DFT results

| Formula | Case | Functional | Remark | Si 2p3/2 XPS binding energy referred to the vacuum level of the surface before adsorption and calibrated to a single measured peak [eV] | Si 2p3/2 binding energy shift relative to the substrate peak [eV] |
|---|---|---|---|---|---|
| bare Si(100), with buckled dimers (p(2×2)) | surface Si atom (bonded to 3 Si, and to N of the adsorbate; 0.2 Å below the adsorbate-free surface's top heavy atom) beside reacted SiMe3(NHSiMe3) (split into C3H9Si (on Si) and C3H10NSi (on Si)), coverage 0.85 per nm² | HSE06 ΔSCF on r²SCAN+rVV10 geometries | its lab check passed, but had no case like this; other products may be lower | 104.79 | 0.50 |